Simulation summary

Calculations on plasma-free ALD of Ru metal on Ru(10-15) with bis(cyclopentadienyl)ruthenium(II) and NH3 (doses: 10 Pa for 2 s then 100 Pa for 10 s, with 5 s purges) with a mean-field microkinetic model on RPBE//rev-vdW-DF2 (worse than guessing on published processes) (remark: this model missed its lab check; every site acts as a step edge in the model; the precursor already loosens a ligand as it lands; the model has no sink for the precursor's carbon, so any that stays limits growth; no growth of Ru; that may be false, as this functional puts deposition too far uphill) yield a net growth per cycle of ruthenium at a deposition temperature of 400 °C of 0.055 atoms/nm².